Ga3Hf2W in R-3m, same cell size and shape as Hf2WAl3; DFT (r2SCAN); ⟨d_NN⟩: 2.778 angstrom; mean Ga-site bond distance (CN = 6): 2.639 angstrom